Simulation summary

Compound & Space group & System & Functional & Result \\
\hline
TaAu4 & I4/m & - & optB88-vdW & mean density of states in a window of roughly ±0.2 eV centred on E_F 0.743 states/eV per atom \\
Ca2Ge4AsP3 & Pm & +6.75% shear strain between [010] and [001] & hybrid DFT (HSE06) & mean density of states in a window of roughly ±0.2 eV centred on E_F 0.054 states/eV per atom \\
TaMoVCrC2 & P4mm & - & LDA+SOC & mean density of states in a window of roughly ±0.2 eV centred on E_F 0.548 states/eV per atom \\
HfZr2NbN4 & Pmmm & - & DFT (r2SCAN) & mean density of states in a window of roughly ±0.2 eV centred on E_F 0.315 states/eV per atom \\
ScIr2RhB2 & Cmmm & - & DFT (r2SCAN) & mean density of states in a window of roughly ±0.2 eV centred on E_F 0.360 states/eV per atom \\
Pd2AgAs & Fm-3m & on the lattice of Pd2AgSb & DFT (PBEsol) & mean density of states in a window of roughly ±0.2 eV centred on E_F 0.478 states/eV per atom; average v_F 5.782 10⁵ m/s; isotropically averaged Drude plasma energy 5.306 eV; ρ × λ (directional average) 11.05 10⁻¹⁶ Ω m² \\
ZnPt2In & Pmm2 & -0.5% biaxial strain in the (010) plane & DFT (r2SCAN) & mean density of states in a window of roughly ±0.2 eV centred on E_F 0.251 states/eV per atom; average v_F 11.39 10⁵ m/s; elastic strain energy 0.612 meV atom⁻¹; avg. in-plane stress (+ = tension) -1.228 GPa \\
TaZn2 & I4/mmm & - & DFT (r2SCAN) & mean density of states in a window of roughly ±0.2 eV centred on E_F 0.281 states/eV per atom; average v_F 7.380 10⁵ m/s; isotropically averaged Drude plasma energy 5.478 eV; ħω_p,ab 6.249 eV; c-axis unscreened plasma energy 3.453 eV; ρ × λ (directional average) 13.36 10⁻¹⁶ Ω m² \\
ZnSbAs2 & Cm & - & HISS & mean density of states in a window of roughly ±0.2 eV centred on E_F 0.252 states/eV per atom \\
NbTi4Mo & P3m1 & - & DFT (PBEsol) & mean density of states in a window of roughly ±0.2 eV centred on E_F 1.518 states/eV per atom; Voigt–Reuss–Hill shear modulus 17.09 GPa; E_Hill 49.33 GPa; C11 174.3 GPa; C12 155.9 GPa; C13 107.3 GPa \\
ZnNbF6 & P312 & at 15 GPa & rSCAN & mean density of states in a window of roughly ±0.2 eV centred on E_F 1.198 states/eV per atom \\
KRbAuBr3I & Pm & - & optB88-vdW & mean density of states in a window of roughly ±0.2 eV centred on E_F 0.379 states/eV per atom \\
Mg5Cu3 & Cmmm & - & HISS & mean density of states in a window of roughly ±0.2 eV centred on E_F 0.259 states/eV per atom \\
ZrMoC & P31m & on the lattice of TiMoC & HSE12 & mean density of states in a window of roughly ±0.2 eV centred on E_F 0.330 states/eV per atom \\
1T-vanadium diselenide & - & - & DFT (PBEsol) & mean density of states in a window of roughly ±0.2 eV centred on E_F 0.617 states/eV per atom; average v_F 2.959 10⁵ m/s; DOS spin polarization near E_F 1.65 %; largest local spin magnetic moment μ_spin 0.586 μB \\
Ru2Si & Fm-3m & - & DFT (LDA) & mean density of states in a window of roughly ±0.2 eV centred on E_F 1.069 states/eV per atom; average v_F 5.129 10⁵ m/s \\
1T-ZrTe2 & P-3m1 & - & HSE06+D3(BJ) & mean density of states in a window of roughly ±0.2 eV centred on E_F 0.216 states/eV per atom; average v_F 5.338 10⁵ m/s \\
TiWCu & P4/nmm & - & hybrid DFT (HSE06) & mean density of states in a window of roughly ±0.2 eV centred on E_F 0.391 states/eV per atom \\
In2PdNi & P4/mmm & +6.75% shear strain between [001] and [100] & r²SCAN+SOC & mean density of states in a window of roughly ±0.2 eV centred on E_F 0.381 states/eV per atom; average v_F 8.243 10⁵ m/s; elastic strain energy 14.51 meV atom⁻¹; shear stress component 4.327 GPa \\
Y5SbP4 & Immm & +6.75% shear strain between [010] and [001] & DFT (r2SCAN) & mean density of states in a window of roughly ±0.2 eV centred on E_F 0.103 states/eV per atom; elastic strain energy 15.03 meV atom⁻¹; shear stress component 2.914 GPa \\
MgZn2Al3 & Cmmm & on the lattice of MgZn2Ga3 & PBEsol+D3(BJ) & mean density of states in a window of roughly ±0.2 eV centred on E_F 0.350 states/eV per atom \\
Zr6AgIn & Pm-3 & - & DFT (PBEsol) & mean density of states in a window of roughly ±0.2 eV centred on E_F 0.905 states/eV per atom; Voigt–Reuss–Hill shear modulus 55.51 GPa; E_Hill 142.6 GPa; C11 212.7 GPa; C12 58.59 GPa; C44 44.46 GPa \\
3R-tantalum diselenide & - & +4.5% shear strain between [1-100] and [11-20] & DFT (LDA) & mean density of states in a window of roughly ±0.2 eV centred on E_F 0.802 states/eV per atom; average v_F 2.668 10⁵ m/s \\
PtPdNi4 & F-43m & on the lattice of MnPdNi4 & DFT (r2SCAN) & mean density of states in a window of roughly ±0.2 eV centred on E_F 1.446 states/eV per atom; DOS spin polarization near E_F -83.30 %; largest local spin magnetic moment μ_spin 0.794 μB \\
Sc4As3S & Cmmm & - & AM05+SOC & mean density of states in a window of roughly ±0.2 eV centred on E_F 0.245 states/eV per atom \\
bismuth oxytelluride & I4/mmm & -0.8% biaxial strain in the (001) plane & DFT (LDA) & mean density of states in a window of roughly ±0.2 eV centred on E_F 0.072 states/eV per atom \\
SrZn2CdGa & I4mm & - & r²SCAN-L & mean density of states in a window of roughly ±0.2 eV centred on E_F 0.438 states/eV per atom \\
TiCuAl2 & P4mm & - & hybrid DFT (HSE06) & mean density of states in a window of roughly ±0.2 eV centred on E_F 0.449 states/eV per atom; average v_F 6.059 10⁵ m/s \\
TlGe2Sb & I-42d & - & DFT (r2SCAN) & mean density of states in a window of roughly ±0.2 eV centred on E_F 0.077 states/eV per atom \\
LaAg2GeSi & I4mm & -1.2% biaxial strain in the (001) plane & TPSS & mean density of states in a window of roughly ±0.2 eV centred on E_F 0.245 states/eV per atom \\
GaSi5 & P-6m2 & on the lattice of GaAl5 & hybrid DFT (HSE06) & mean density of states in a window of roughly ±0.2 eV centred on E_F 0.382 states/eV per atom \\
Nb5Al3 & Cmmm & - & DFT (r2SCAN) & mean density of states in a window of roughly ±0.2 eV centred on E_F 0.605 states/eV per atom \\